compound & space group & method & remark & adsorption energy of H less that of CH3 by r2SCAN [eV] \\
\hline
triclinic intermetallic La$_2$Ru$_2$Ga$_3$ & P$\bar{1}$, #2 & r2SCAN meta-GGA & −0.88 eV on another face & -0.63 \\